Simulation summary

- amorphous InGaZnO4 with 6.9 OH groups/nm², O atom (in ClMoO2; bonded to Mo; accepting an H bond from O; one of 2 alike) of the adsorbed product of the step O-H* + MoO2Cl2 → O-MoO2Cl* + HCl, adsorbed at a surface density of 0.86 × 10¹⁴ per cm²: PBEsol ΔSCF on r2SCAN+rVV10 geometries (remark: not checked against measurements; one small patch, and a learned potential made the glass; the surface is metastable, as it has a lower form; the product may have lower forms; less sure, as electrons probably drifted into a level that the hole pulls down) EB(O 1s) − EB(O 1s, O bonded to Mo in MoO2Cl2 gas) -2.56 eV
- wurtzite GaN (space group P63mc), Sn on Ga's site next to a vacancy of N, charge +2: DFT (r2SCAN) (remark: the vacancy's electrons may be shared out unevenly) mean Bader charge per atom for 2 N atoms lying 3.7 Å from the defect center -1.59 e, mean Bader charge per atom for 2 N atoms lying 3.9 Å from the defect center -1.59 e